PBEsol gives B2NP (P-4m2) a formation enthalpy of -0.46 eV per atom.

HSE06+D3(BJ) predicts that monoclinic PbCa2Br6 (C2/m) has a wavenumber of the lowest-lying optical phonon at the Brillouin zone centre (negative if imaginary) of 12.72 1/cm.

HSE06+BSE gives trigonal Na3H2F (P-3m1) a binding energy of the first direct exciton of 1.323 eV, a lowest optically allowed excitonic transition energy of 4.760 eV and a BSE refractive index at 589 nm of 1.835.

TM predicts that rhombohedral GaTa2C (R-3m) has an average volume per atom of 14.2 A^3/atom.

r2SCAN+rVV10 predicts that tetragonal In7NP6 (I-4m2) has a directional harmonic mean hole mass ⟨1/m_h*⟩⁻¹ of 0.149 m₀.

HSE12 gives monoclinic Hg3CdSe2STe (Cm) a calculated energy band gap of 0.49 eV.

TPSS predicts that RbTl2TaO4 (Cm) (remark: doubtful: it includes the strain energy of another functional's geometry) has a formation enthalpy of -1.81 eV per atom.

HSE06 gives BaAs2Sb (C2/m) a calculated energy band gap of 0.72 eV.

PBEsol gives NaInSTe (Cc) an average electron effective mass of 0.22 m₀.

HSE06 gives rhombohedral InScS2 (R-3m) a wavenumber of the lowest-lying optical phonon at the Brillouin zone centre (negative if imaginary) of 42.55 1/cm.

PBEsol gives SrScPd2Al (I-4m2) a formation enthalpy of -0.70 eV per atom.

r2SCAN+SOC predicts that tetragonal RuMoZr (I4mm) has an average volume per atom of 16.9 A^3/atom.

PBEsol gives tetragonal ZnMgGe2P4 (I-4) a K_0 of 75 GPa.

r2SCAN gives WPt5 (P-62m) (at 4.5 GPa) an average volume per atom of 15.0 A^3/atom.

HSE06 gives MgZnY (P-62m) an average DOS within approximately ±0.2 eV of the Fermi level of 0.747 states/eV per atom.

vdW-DF-cx predicts that orthorhombic Nb3C (Cmcm) has an average DOS within approximately ±0.2 eV of the Fermi level of 0.483 states/eV per atom.

HSE12s gives rhombohedral Sn4NiIr (R-3m) an average volume per atom of 20.5 A^3/atom.

PET-MAD-S 1.6 (machine-learned potential) gives orthorhombic PtNb (Amm2) (+0.5% uniaxial strain along [001]) a strain energy of 0.162 meV per atom and a σ (uniaxial, tension positive) of 0.670 GPa.

PET-OMat-S (machine-learned potential) predicts that cubic V7Ge (Pm-3) has a K_0 of 179 GPa.

r2SCAN gives orthorhombic MgCaC3 (Pmn21) a cell length a of 3.942 Å, a b of 5.733 Å, a c of 6.453 Å, a mass per unit volume of 2.286 g/cm^3 and a nearest-neighbor distance averaged over all atoms of 1.708 Å.

r2SCAN gives ScAsO4 (Cmmm) an average volume per atom of 10.6 A^3/atom.

r2SCAN predicts that orthorhombic NiMnO2 (Cmmm) (at 4 GPa) has a wavenumber of the lowest-lying optical phonon at the Brillouin zone centre (negative if imaginary) of 139.0 1/cm.

LDA gives cubic RuMn3 (Pm-3m) (remark: doubtful) a formation enthalpy of 0.06 eV per atom.

GW (G0W0 from HSE06) gives rhombohedral AlHgAsSe (R3m) a calculated energy band gap of 1.33 eV.

PBEsol gives rhombohedral Ga3In2P4Sb (R3m) (+1.6% biaxial strain in the (0001) plane, other dimensions held) a wavenumber of the lowest-lying optical phonon at the Brillouin zone centre (negative if imaginary) of 37.83 1/cm.

PET-MAD-S 1.6 (machine-learned potential) gives cubic Cu7P (Fm-3m) a formation enthalpy of 0.05 eV per atom.

r2SCAN+D3(BJ)-ATM gives orthorhombic Hf2CdCaO6 (Imm2) (remark: doubtful: it includes the strain energy of another functional's geometry) a formation enthalpy of -3.22 eV per atom.

PET-OMat-S (machine-learned potential) gives trigonal SnCd2S2Se (P3m1) (on the lattice of Pb2SnS2Se) (remark: doubtful: a control may not isolate what it is meant to, or may not be quite as described; without LO-TO splitting) a maximum zone-center phonon frequency (no LO-TO splitting) of 218 1/cm.

SevenNet-l3i5+D3(BJ) (machine-learned potential) gives In2Ga4PAs5 (Pmm2) (-3.6% uniaxial strain along [001], other dimensions held) a wavenumber of the lowest-lying optical phonon at the Brillouin zone centre (negative if imaginary) of 46.01 1/cm.

PBEsol gives monoclinic Ca4SrO5 (C2/m) (+1.6% biaxial strain in the (001) plane) a strain energy of 5.059 meV per atom and a mean biaxial stress (tension positive) of 3.464 GPa.

PBEsol predicts that hexagonal LuLaO3 (P-6m2) has a formation enthalpy of -3.32 eV per atom.

PBEsol gives KO3At (R3c) a K_0 of 49 GPa.